First-principles data

crystal  space group  case  functional  remark  result
La$_{2}$PtSi$_{2}$  C2/m  neutral silicon vacancy (V$_{Si}$) (9-fold site), 30-atom cell  r2SCAN+SOC  -  density of states within about 0.4 eV of the Fermi level 0.642 states/eV per atom
Ga$_{2}$Al$_{2}$PAs$_{3}$  Cm  neutral gallium vacancy (V$_{Ga}$) (site 3 of 3), 32-atom cell, from the pure elements  PBEsol  doubtful  formation energy 3.73 eV
KZnP  P63/mmc  (11-20) surface, 8.1 Å film  BEEF-vdW  -  ionization energy 3.99 eV
La$_{2}$NiCuGe$_{2}$  P-6m2  -  r2SCAN+SOC  -  density of states within about 0.4 eV of the Fermi level 0.639 states/eV per atom